Simulation summary

At the r²SCAN level, cleavage along the (110) plane of cubic tantalum mononitride (TaN) (space group Fm-3m) (cut between atomic planes 1.55 Å apart, with Ta and N outermost on both sides) (remark: in r2SCAN the structure is unstable, or nearly so, even before it's strained; r2SCAN probably overstates the clean faces' magnetism) shows a rigid-body separation energy E_sep at a crack opening of 1.05 Å of 3.137 J/m^2, a rigid-body separation energy E_sep at a crack opening of 1.4 Å of 3.731 J/m^2, a rigid-body separation energy E_sep at a crack opening of 1.9 Å of 4.200 J/m^2, a rigid-body separation energy E_sep at a crack opening of 2.6 Å of 4.600 J/m^2, a rigid-body separation energy E_sep at a crack opening of 3.6 Å of 4.847 J/m^2 and an unrelaxed W_sep at large separation of 4.919 J/m^2.